AlNi2In (P63/mmc); DFT-PBEsol; volume: 14.0 Å³/atom
MoSi2-type Au₂Al (No. 139), ε_biax = +3% in the (110) plane; DFT-r2SCAN; lowest optical phonon at the zone centre (negative if imaginary): 54.67 cm⁻¹
SrGe₂Br₆ (No. 12); r2SCAN+rVV10; hole mass (harmonic mean over directions): 1.163 m_e
intermetallic AgZrPd₂ (No. 123); SevenNet-l3i5 (machine-learned potential); volume: 17.9 Å³/atom
intermetallic TiWMoIr (No. 216); TPSS; density of states within about 0.2 eV of the Fermi level: 0.759 states/eV per atom; mean Fermi velocity: 3.557 10⁵ m/s
strontium indium oxide (SrIn₂O₄) (No. 227); DD-RSH-CAM; calculated band gap: 4.66 eV; vs experiment: SrIn2O4 (tunnel structure, Pnma): band gap 3.6 eV
RaSnF6 (R-3), at 3 GPa; DFT-r2SCAN (remark: without LO-TO splitting); top optical phonon: 581 cm-1
intermetallic V₂WTa₂ (No. 166); DFT-PBEsol; lowest optical phonon at the zone centre (negative if imaginary): 128.6 cm⁻¹; resistivity from phonons at 300 K (in the basal plane): 17.03 μΩ cm; resistivity from phonons at 300 K (along c): 16.84 μΩ cm; electron-phonon coupling constant λ: 0.772; electrons' mean free path at 300 K: 3.389 nm
iridium nickel germanide (IrNi₂Ge₄) (No. 166); DFT-HSE06; calculated band gap: 0.00 eV
calcium sulfide (CaS₃) (No. 41); PET-OMAD-S (machine-learned potential); volume: 21.2 Å³/atom
Hf₂TaSe₄Te₂ (No. 156); HSE06+D3(BJ); elastic constant C33: 66.92 GPa; elastic constant C44: 24.29 GPa; Poisson's ratio (Hill average): 0.198
SiC (No. 136), ε_biax = -1.6% in the (001) plane; SCAN; energy relative to the unstrained cell: 8.661 meV/atom; mean in-plane stress, positive in tension: -8.142 GPa
intermetallic TaZr₂Mo₅ (No. 139); r2SCAN+SOC; volume: 17.3 Å³/atom
NiSbTe (No. 31); DFT-PBEsol; calculated band gap: 0.00 eV
WNbGe₂Si₂ (No. 8); DFT-r2SCAN; volume: 14.8 Å³/atom
intermetallic Pd₂AgSn₂ (No. 164); DFT-r2SCAN; density of states within about 0.2 eV of the Fermi level: 0.289 states/eV per atom